## FrLiPo (P4/nmm), (100) face, 15.4 Å film
HSE12s+SOC results
computed direct gap E_g,dir: 1.254 eV

## RbAg3Te2 (C2/m)
HSE06 results
computed direct gap E_g,dir: 0.987 eV

## SrHgPb (P63mc), (11-20) surface, 7.5 Å film
HSE06 results
computed direct gap E_g,dir: 0.401 eV

## Ga2AlNP2 (I-4m2), (100) surface, 5.5 Å film
HSE06 results
computed direct gap E_g,dir: 1.292 eV